DFT results

Crystal	System	Functional	Remark	Result
4H-SiC	titanium at an interstitial site (Ti_{i}), 4H polytype, charge +1, spin 3/2, about C3v symmetry, nucleus: C with 4 Si at 1.84 to 1.98 Å and 1 Ti at 2.12 Å, 2.12 Å from the atom with the most spin, mean of 3 alike	DD-PBE0 on HSE06 geometries	-	isotropic ¹³C hyperfine coupling a -2.17 MHz; axial ¹³C hyperfine coupling b (A∥ = a + 2b) -1.27 MHz; net spin on the atom (in its Voronoi cell) 0.141 electrons
clean Si(111)-(2×2) with adatoms	reaction SiH3CH3(g) → SiH2CH3* + H* (dissociative adsorption; SiH2CH3 goes to the Si rest atom and H to the Si adatom) at an adatom and the nearest rest atom (bare Si and bare Si), periodic surface cell, 1.54 nm²	HSE06-D3(BJ)//r²SCAN+rVV10	not checked against measurements	adsorption energy before reaction (negative if bound) -0.45 eV; reaction energy (from the separated reactants to the product) -2.22 eV